α-quartz SiO$_{2}$(0001) (bare, siloxane-bridged surface, no silanols), etch step (*O)4Si + HCl(g) → (*O)3SiCl + *OH (HCl breaking the Si-O back bond), simulation box with 1.44 nm² in-plane area
functional: RPBE//r2SCAN+rVV10
remark: not checked against measurements
initial-state adsorption energy E$_{ad}$ (negative for binding): 0.04 eV
ΔE$_{rxn}$ from isolated reactants to product: -0.32 eV